{"formula": "PtLiAgSb", "sg": "F-43m", "xc": "r²SCAN", "enthalpy of formation [eV per atom]": -0.37}
{"formula": "Ti3GaC", "sg": "Pm-3m", "xc": "GGA-PBEsol", "enthalpy of formation [eV per atom]": -0.70}